{"formula": "Ir2AuZn3", "sg": "P4/mmm, #123", "case": "(110) slab, 8.7 Å thick film", "xc": "HISS", "calculated VBM–CBM gap [eV]": 0.0}
{"formula": "Hf2VN2", "sg": "C2/m, #12", "xc": "SevenNet-0 (machine-learned potential)", "Debye temperature derived from elastic moduli [K]": 343.0}
{"formula": "K2InBiCl6", "sg": "R3, #146", "case": "K-site Sr (SrK) (site 2 of 2), on 1 of 8 sublattice sites", "xc": "PET-OMat-S (machine-learned potential)", "substitutional energy [eV]": -1.1}
{"formula": "Pd6CuBi", "sg": "P4/mmm", "case": "neutral Cu-on-Pd antisite (next to 2 Bi, 2 Cu and 8 Pd), 32-atom cell, from the pure elements", "xc": "PBEsol", "defect formation enthalpy ΔH_f [eV]": 0.1}
{"formula": "Rh6Al6Si2Ge", "sg": "R-3, #148", "xc": "PET-MAD-S 1.6 (machine-learned potential)", "bulk modulus B_0 [GPa]": 167}
{"formula": "La2Ni4AgSb3", "sg": "P-4m2, #115", "xc": "r²SCAN-L", "density of electronic states g(E) within roughly 0.4 eV on either side of the Fermi level [states/eV per atom]": 0.566}
{"formula": "RuIrCo4", "sg": "Amm2", "case": "(010) surface, 5.2 Å film", "xc": "HSE06", "remark": "doubtful: it includes the strain energy of another functional's geometry", "surface energy [J/m²]": 2.1}
{"formula": "Ba2V3O9", "sg": "P21, #4", "case": "vanadium-site Mo (Mo(V)) (site 2 of 3), on 1 of 6 sublattice sites", "xc": "r²SCAN+D3(BJ)-ATM", "total magnetic moment per cell [μ_B]": 3, "maximum site-projected spin moment [μ_B]": 1.222}
{"formula": "Nb2As3", "sg": "C2/m, #12", "xc": "r2SCAN", "mean separation ⟨d⟩ between niobium and its 6 closest neighbors [Å]": 2.629}
{"formula": "Ti4InSn", "sg": "P-6m2, #187", "xc": "PET-OMAD-S (machine-learned potential)", "mean atomic volume [Å³/atom]": 18}
{"formula": "ScPtIn2", "sg": "Cmcm", "case": "(001) surface, 15.1 Å film", "xc": "PBEsol", "density of electronic states g(E) within roughly 0.2 eV on either side of the Fermi level [states/eV per atom]": 0.517}
{"formula": "L21 FeCo2Ge", "xc": "r2SCAN", "maximum site-projected spin moment [μ_B]": 3.142}
{"formula": "CrRh8", "sg": "I4/mmm, #139", "case": "(110) slab, 11.3 Å thick film", "xc": "vdW-DF-C09", "remark": "doubtful: it includes the strain energy of another functional's geometry", "surface energy [J/m²]": 3.0}
{"formula": "Mg5Zn", "sg": "P4/mmm, #123", "case": "(110) slab, 6.7 Å thick film", "xc": "PBEsol", "density of electronic states g(E) within roughly 0.2 eV on either side of the Fermi level [states/eV per atom]": 0.492}
{"formula": "InGa7Te3Se5", "sg": "P3m1", "xc": "HSE06+D3(BJ)", "calculated widest gap in the density of states around E_F [eV]": 0.974, "calculated electronic gap between occupied and empty levels [eV]": 0.974}
{"formula": "Mn2FeGe", "sg": "P4/mmm", "case": "Cd substituting for Mn, 1 in 16", "xc": "PET-OMat-S (machine-learned potential)", "substitutional energy [eV]": 1.9}